Calculated properties

the gas-phase protolysis Pt(MeCp)(CH3)3 + PH3 → Pt(MeCp)(CH3)2(PH2) + CH4 was studied in ωB97X-D3(BJ), where its Pt-C distance (reacting bond in the first reactant) equals 2.05 Å, its Pt-C Mayer bond order (reacting bond in the first reactant) equals 0.95, its Hirshfeld charge on the Pt in the first reactant equals 0.49 e, its H-P distance (reacting bond in the second reactant) equals 1.42 Å and its H-P Mayer bond order (reacting bond in the second reactant) equals 0.98.
the transition state of the gas-phase protolysis Pt(CH3)3Cp + PH3 → Pt(CH3)2(PH2)Cp + CH4 (singlet reaction channel) was studied in ωB97X-D3(BJ), where its Pt-C distance (breaking bond) equals 2.20 Å, its Pt-C Mayer bond order (breaking bond) equals 0.62, its H-P distance (breaking bond) equals 1.81 Å, its H-P Mayer bond order (breaking bond) equals 0.40, its Pt-P distance (forming bond) equals 2.51 Å and its Pt-P Mayer bond order (forming bond) equals 0.56.